Calculations on TiTa2B6 in #191 with r2SCAN yield an energy of formation of -0.86 eV/atom.

With PET-MAD-S 1.6 (machine-learned potential), we obtain for AgHg2BS4 in Pmn21 an energy of formation of -0.31 eV/atom.

Calculations on AlTi3B4 in #47 with r²SCAN+rVV10 (remark: doubtful: it includes the strain energy of another functional's geometry) yield an energy of formation of -0.92 eV/atom.

Calculations on Ga2MgSi2 in #139 with MACE-MPA-0 (machine-learned potential) yield an energy of formation of 0.17 eV/atom.